Computed values

Formula & Case & Functional & d_min(O–Ru) [Å] & Longest O-Ru bond distance [Å] & O(surface)-W(adsorbate) bond distance [Å] \\
\hline
(0001) face of ruthenium with 25% of its hcp hollows filled by oxygen in a 2×2 superstructure & surface O atom (bonded to 3 Ru, and to W of the adsorbate; 0.1 Å above the adsorbate-free surface's top heavy atom) beside intact adsorbed WCl5, coverage 0.99 per nm² & r²SCAN+rVV10 & 2.02 & 2.07 & 2.01 \\